VSeO5 (space group Pnma) by WC => net magnetization 0.14 μB/atom
Fe2CoNiB4 (space group Pm), +1% (001) biaxial strain by GGA-PBE => net magnetization 0.15 μB/atom
Ba2FeNbO6 (space group P4/mmm), -0.8% biaxial strain in the (110) plane by AM05 => net magnetization 0.38 μB/atom
Na2CuF4 (space group P2_1/c) by SCAN => net magnetization 0.14 μB/atom
MnCoPd3Ni3 (space group P-4m2) by GGA-PBEsol => net magnetization 1.06 μB/atom
MnFePtNi (space group Pmmm), under biaxial strain of +1.5% in the (001) plane, other dimensions fixed by GGA-PBE => net magnetization 1.82 μB/atom
NaCoF4 (space group Cmmm), -0.5% biaxial strain in the (001) plane by GGA-PBE => net magnetization 0.67 μB/atom
IrCoNiAl3 (space group P3m1) by r²SCAN => net magnetization 0.23 μB/atom